Calculations on triclinic C4H6O2Te2 (P-1) with r²SCAN0 yield a calculated lowest direct bandgap of 2.807 eV.

With B3PW91, we obtain for monoclinic As7 Bi1 S12 (Pm) (+0.8% (010) biaxial strain) a calculated lowest direct bandgap of 2.127 eV.

Calculations on trigonal ordered Rb0.5K0.5PbSb (P3m1) with MGGAC yield a calculated lowest direct bandgap of 0.908 eV.

With r2SCAN, we obtain for GeI3 (R-3) a calculated lowest direct bandgap of 2.336 eV.

Calculations on monoclinic Ge2 Sb2 Se5 (Cm) (+1% uniaxial strain parallel to [100]) with HSEsol (remark: doubtful: the cells may differ in a second way, such as a distortion that only some of them made, so their differences needn't come from the stated change) yield a calculated lowest direct bandgap of 0.287 eV.

With PBEsol, we obtain for LiGaO2 (R-3m) a calculated lowest direct bandgap of 2.884 eV. When LiGaO2 (orthorhombic, Pna21) is measured, the band gap is 5.6 eV.

Calculations on monoclinic Cl2 O1 Se1 (P2_1/m) with rev-vdW-DF2 (remark: doubtful: it relaxed to a cell whose proportions differ from the given one's by over 8%) yield a calculated lowest direct bandgap of 2.924 eV.

With M06-2X, we obtain for double perovskite Sr2AlNbO6 (+3% biaxial strain in (001), no Poisson relaxation) a calculated lowest direct bandgap of 7.767 eV.

Calculations on orthorhombic ordered In0.75Al0.25Sb0.25P0.5As0.25 (Ima2) (-1% (001) biaxial strain) with PBE0 yield a calculated lowest direct bandgap of 1.389 eV.

Calculations on C12H12CrO6 (R3) (at 1.5 GPa) with RS-DDH yield a calculated lowest direct bandgap of 5.773 eV.

Calculations on monoclinic H7 Sr1 Ta1 (P2_1/m) (at 6 gigapascals) with LMBJ yield a calculated lowest direct bandgap of 2.850 eV.

Calculations on orthorhombic C1 O2 (Cmce) (at 2 gigapascals) with PBE0 yield a calculated lowest direct bandgap of 10.19 eV.

With HSE06, we obtain for Pb2Cd2SnSe5 (P-1) a calculated lowest direct bandgap of 1.415 eV.

With GW (G0W0@r²SCAN), we obtain for triclinic C10 Hg1 Mn2 O10 (P-1) (+4.5% (010) biaxial strain) a calculated lowest direct bandgap of 4.545 eV.

Calculations on antifluorite Mg2Si with LAK yield a calculated lowest direct bandgap of 2.813 eV. When it is measured, the smallest direct gap is 2.17 eV.

With HSE06, we obtain for GaB4As3PSb (P1) (at 6 GPa) a calculated lowest direct bandgap of 2.353 eV and a directional harmonic mean hole mass ⟨1/mh*⟩⁻¹ of 0.235 m_0.

Calculations on Sr2ZnH6 (P-3m1) with HSE06 yield a calculated lowest direct bandgap of 2.671 eV.

Calculations on rhombohedral S with HSE06+D3 yield a calculated lowest direct bandgap of 3.513 eV.

Calculations on orthorhombic C4 Hf1 Si3 (Amm2) with PBEsol yield a calculated lowest direct bandgap of 1.596 eV.

With HSE06, we obtain for RbScSSe (R3m) a calculated lowest direct bandgap of 3.328 eV, a G_Hill of 29.29 GPa, a Hill-averaged Young's modulus of 72.71 GPa, a c11 of 89.27 GPa, a c12 of 25.84 GPa and a c13 of 25.05 GPa.

With r2SCAN, we obtain for rock-salt LaN (Fm-3m) a calculated lowest direct bandgap of 0.205 eV.

With M06-SX, we obtain for rhombohedral Hg1 Pb3 Se2 Te2 (R-3m) a calculated lowest direct bandgap of 1.234 eV.

With PBEsol, we obtain for tetragonal scheelite BiVO4 a calculated lowest direct bandgap of 2.166 eV.

Calculations on wolframite-type ScTaO4 (-2.4% uniaxial strain parallel to [010]) with HSE06 yield a calculated lowest direct bandgap of 5.731 eV.